First-principles data

Ga-II (space group No. 220) was studied in PBE (remark: doubtful: it includes the strain energy of another functional's geometry), where its energy relative to the Cmce phase equals 29.77 meV per atom. Within PBE, cubic Bi (space group No. 229) (remark: doubtful) is found to have an energy relative to the Cmce phase of 52.73 meV per atom. orthorhombic ZrTe2 (space group No. 36) was studied in PET-MAD-S 1.6 (machine-learned potential) (remark: doubtful: it includes the strain energy of another functional's geometry), where its energy relative to the Cmce phase equals -4.97 meV per atom. Within vdW-DF, α-SnO (remark: doubtful: it relaxed to a cell whose proportions differ from the given one's by over 8%) is found to have an energy relative to the Cmce phase of -95.26 meV per atom.